DFT results

[DFT-PBEsol] W diffusion along the (112̄1)[11̄00] symmetric tilt grain boundary in hcp Ru (remark: the same calculation in r2SCAN missed its lab check): segregation energy relative to the most stable site in bulk Ru (negative = favourable) = -0.17 eV